Within optB88-vdW//rev-vdW-DF2, atomic O coadsorbed with acetylacetonate on Mo(321) (acac preadsorbed at 1.8 per nm²) (1.67 nm² cell, acac: acetylacetonate) (remark: the same calculation in rev-vdW-DF2 missed its lab check on clean surfaces; the layer has a lower arrangement that the search missed; the clean surface's cell may differ in width) is found to have a change in adsorption energy from the clean surface (positive if weaker) of -0.12 eV.